{"formula": "monoclinic Lu₂HfSnS₆", "sg": "Pm", "xc": "r2SCAN+rVV10", "magnetization M [μB per atom]": 0.00}
{"formula": "orthorhombic CuBe₂AlS₄ (110)", "sg": "Pmn2₁", "xc": "r2SCAN", "surface energy [J/m²]": 0.42}
{"formula": "MgS", "sg": "R3m", "xc": "r2SCAN", "enthalpy of formation [eV atom⁻¹]": -1.65, "measured": "MgS (Fm-3m): formation enthalpy -346 kJ/mol (298.15 K)"}
{"formula": "tetragonal KNi₂Ga₄", "sg": "P4/mmm", "xc": "r2SCAN", "remark": "the magnetic order is undecided", "largest local moment [μB]": 0.42, "magnetisation μ_0M [T]": 0.07, "absolute spin polarisation at the Fermi level [%]": 18, "energy change from FM to the most stable non-FM ordering [meV per magnetic atom]": 0.0}
{"formula": "trigonal BaBAsO₅", "sg": "P3₁21", "xc": "a search for surface states (r2SCAN)", "calculated portion of the bandgap spanned by surface states [eV]": 0.26, "calculated extension of filled surface states into the gap from the valence band edge [eV]": 0.26, "calculated extent of unoccupied surface states into the band gap [eV]": 0.00}
{"formula": "tetragonal MnCo", "sg": "P4/nmm", "xc": "r2SCAN", "modulus of rigidity (G) [GPa]": 86, "E-modulus [GPa]": 212}
{"formula": "hexagonal Zr₇W₂Ge₂C₈", "sg": "P6₃/mmc", "xc": "r2SCAN", "enthalpy of formation [eV atom⁻¹]": -0.69}
{"formula": "tetragonal Ca₂GeSiN₄", "sg": "I4̄", "xc": "PBEsol", "enthalpy of formation [eV atom⁻¹]": -1.05}
{"formula": "Sr3Lu4O9", "sg": "R3", "case": "(02-27) surface", "xc": "r2SCAN", "surface energy [J/m²]": 1.18}
{"formula": "Co2NiCuAl6", "sg": "P3m1", "xc": "r2SCAN", "magnetization M [μB per atom]": 0.00}
{"formula": "B1 LaAs (100)", "xc": "r2SCAN+rVV10", "E_vac − E_F [eV]": 3.85}
{"formula": "triclinic Sr₃Cu₂Mo₄O₁₆", "sg": "P1̄", "xc": "r2SCAN+U", "volume per atom [Å³/atom]": 14.7}
{"formula": "rhombohedral W₂Mo₂C₃O₂ (011̄5)", "sg": "R3̄m", "xc": "r2SCAN", "E_vac − E_F [eV]": 5.34}
{"formula": "triclinic Pt₄Br₇F₉", "sg": "P1", "xc": "rev-vdW-DF2", "volume per atom [Å³/atom]": 20.0}
{"formula": "monoclinic ScTi₄N₄", "sg": "C2/c", "xc": "r2SCAN", "enthalpy of formation [eV atom⁻¹]": -1.84}
{"formula": "NaLiNd7Al3O16", "sg": "Cm", "xc": "r2SCAN", "ρ_calc [g/cm3]": 6.75, "decomposition energy (negative if stable) [meV/atom]": 29}